GaTe in R3m, sheet, 2 layers / PBE+D3(BJ) / electron band mass: 0.27 m₀